Calculated properties

Within DFT-r2SCAN, cubic Li$_{3}$NbS$_{4}$ in Pm-3m is found to have a volume of 15.6 Å^3/atom.